formula, symmetry, method, result
LiMgZnNb4N7, R3m, "r2SCAN, from the optical spectrum", free-carrier plasma energy 3.16 eV
G-phase Ti6Ni16Ge7, -, r²SCAN, density 8.01 g/cm³; E_hull (compound itself excluded from the hull) 30 meV/atom; cohesive energy of the solid 4.97 eV per atom; DOS(E_F) 0.59 per eV per atom
Na2PbNiO4, C2/c, r2SCAN+U, volume per atom 11.8 Å³/atom
Ru2VSi(102), P4/mmm, r²SCAN, vacuum work function 4.78 eV
HgGeSe3, C222_1, HSE06, computed E_g (direct) 1.68 eV
Pd3TeO6, C2/m, HSE06, computed E_g (direct) 1.69 eV
Tl2Sn2S5(11-1), C2/c, r2SCAN+rVV10, valence band maximum below the vacuum level 5.70 eV
Cs2LaReN4, P21, r²SCAN, bulk modulus 41 GPa